Computed values

- TaW3SSe7 (P3m1): GFN1-xTB (tight binding) (remark: without LO-TO splitting) top zone-centre optical mode 415 cm^-1
- Ga₃Te₂Se₂ (#12): PET-OMat-S (machine-learned potential) (remark: without LO-TO splitting) top zone-centre optical mode 181 cm^-1